Computed values

Ba3Pb4Te5Se2 in R3m by hybrid DFT (HSE06) -> calculated band gap 1.44 eV
Ge₃Sb₂As₄Te in R3m by vdW-DF3-opt2 -> E_f 0.03 eV atom⁻¹
Li₅Cu₃S₄ (lithium copper sulfide) in P4̄2m by r²SCANh -> magnetic moment per atom 0.00 μB/atom
NiTeO₄ in P2/c by DFT (r2SCAN) -> bulk modulus B0 170 GPa
LiH₂PO₄ (monolithium phosphate) in Pna2₁ by evGW0 -> calculated band gap 10.18 eV
Zr₅Ru₆As₆ (zirconium ruthenium arsenide) in Im3̄m by DFT-PBE -> magnetic moment per atom 0.00 μB/atom
PdNb₂S₆ (palladium niobium sulfide) in C2/m by r²SCAN+rVV10 -> crystallographic density Dx 4.60 g/cc, energy relative to competing phases -11 meV per atom, E_coh per atom 5.02 eV atom⁻¹, density of states at the Fermi energy 0.14 per eV per atom
Tl₃VO₄ (thallium(I) orthovanadate) in Pmc2₁, treated as non-magnetic by DFT (r2SCAN) -> E_f -1.68 eV atom⁻¹